Simulation summary

Mg2NiGaO6 (#146), -1% (0001) biaxial strain / PBEsol+DMFT / largest long-lived d-shell local moment in the paramagnetic state 0.089 μB / max. instantaneous d moment 1.205 μB / quasi-particle mass in units of the bare band mass 1.050